We ran DFT (r2SCAN) on a neutral Sc-on-Zn antisite in ScCuZnAl (F-43m) (32-atom cell, from the pure elements) and found that its ΔE_f is 1.51 eV. We ran PBEsol+DMFT on Al4CuNiCo2 (Pmm2, no. 25) and found that its maximum long-time d-shell magnetic moment in the paramagnetic phase is 0.166 Bohr magnetons and its largest instantaneous d-shell magnetic moment is 1.327 Bohr magnetons. We ran hybrid DFT (HSE06) on a Ta-for-vanadium substitution in Ru2VSi (P4/mmm, no. 123) (1 out of 8) (remark: doubtful) and found that its net spin magnetic moment per cell is 7.971 Bohr magnetons. When the (11-20) surface of SrMg2F6 (P-31m) (5.2 Å film) is calculated with hybrid DFT (HSE06), the ionization energy is 9.99 eV. When a Br-for-Se substitution in InNi5Se (P4/mmm, no. 123) (1 out of 4) is calculated with DFT (r2SCAN), the length of lattice vector a is 3.712 Å, the unit-cell parameter c is 6.675 Å, the mean dopant–neighbour distance over the 8 closest atoms is 2.429 Å and the relative variation of the volume per atom is 1.207 %. When an Y-for-Sc substitution in a sheet of scandium iodide (ScI3) (1 out of 8) is calculated with hybrid DFT (HSE06), the ionization energy is 7.00 eV. When the (10-11) surface of hexagonal close-packed aluminum (6.5 Å slab) is calculated with EAM (force field), the surface energy γ is 0.90 J m-2. Experimentally, Al (Fm-3m) has a mean surface energy of 1.12 J/m². When V3NbAs4Te4 (C2, no. 5) is calculated with DFT (r2SCAN), the average distance from Nb to its 9 nearest neighbors is 2.812 Å and the average distance from V to its 9 nearest neighbors is 2.779 Å. We ran DFT (r2SCAN) on LiAgHgBr4 (I-4) and found that its calculated E_gap is 2.09 eV. We ran DFT (LDA) on the (11-20) surface of ordered GeSe0.5Te0.5 (R3m, no. 160) (6.1 Å slab) and found that its calculated E_gap is 0.77 eV. We ran PET-MAD-S 1.6 (machine-learned potential) on Ba2N2At (C2/c, no. 15) (remark: without LO-TO splitting) and found that its top zone-centre optical mode is 1327 cm⁻¹. When CdVI4 (C2/m, no. 12) is calculated with HSE06+D3, the highest spin moment of any atom is 2.679 Bohr magnetons. When a Li-for-Sc substitution in B1 scandium monoselenide (1 out of 16) is calculated with DFT (r2SCAN), the electronic density of states near the Fermi level (within about 0.4 eV) is 0.566 states/eV per atom. We ran hybrid DFT (HSE06) on neutral antisite Se on the Te sublattice in SnHgCu2Se2Te2 (Fmm2, no. 42) (32-atom simulation cell) and found that its electronic density of states near the Fermi level (within about 0.4 eV) is 0.049 states/eV per atom. We ran DFT (LDA) on the (100) surface of AgSbSe3 (C2/m, no. 12) (13.6 Å slab) and found that its workfunction is 5.51 eV. We ran DD-r2SCANH on MgAu2O4 (C2/c) and found that its calculated widest gap in the density of states around E_F is 3.035 eV and its calculated energy of the lowest unoccupied state relative to the highest occupied state is 3.035 eV. When the (101) surface of IrMn2Hf3 (P4/mmm, no. 123) (12.0 Å slab) is calculated with DFT-PBEsol, the mean nearest-neighbour distance is 2.664 Å, the slab thickness d between the centres of the outermost atoms is 11.32 Å and the shortest interatomic distance is 2.569 Å. When Ga3AlAg4Te8 (Cm, no. 8) is calculated with PET-OMat-S (machine-learned potential), the transverse wave speed c_T in a polycrystalline solid is 1.539 km s⁻¹ and the elastic-constant Debye temperature T_D is 162.0 K. When a Ge-for-Ga substitution (next to 1 Ga and 3 Se) in Ga3InSe2S2 (P-3m1, no. 164) (1 out of 18) is calculated with r2SCAN+rVV10 (remark: doubtful), the net spin magnetic moment per cell is 0.250 Bohr magnetons and the highest spin moment of any atom is 0.044 Bohr magnetons. When a sheet of GeSeTe (Pmm2) (3 layers) is calculated with rVV10, the electronic density of states near the Fermi level (within about 0.2 eV) is 0.432 states/eV per atom. We ran r2SCAN+SOC on the (001) surface of AuInTe2 (I-42m) (20.7 Å film) and found that its surface energy γ is 0.09 J m-2. We ran DFT (LDA) on the (0001) surface of AlCo2Ge2 (P-3m1, no. 164) (4.7 Å slab) and found that its calculated E_gap is 0.00 eV. When FeCu8 (I4/mmm) is calculated with DFT-PBEsol (remark: not the ground state), the electronic density of states near the Fermi level (within about 0.2 eV) is 0.659 states/eV per atom, the spin polarization near E_F is -55.18 % and the highest spin moment of any atom is 2.659 Bohr magnetons. We ran EAM (force field) on Al4Cu2Ag (R-3m, no. 166) (remark: without LO-TO splitting) and found that its top zone-centre optical mode is 298 cm⁻¹.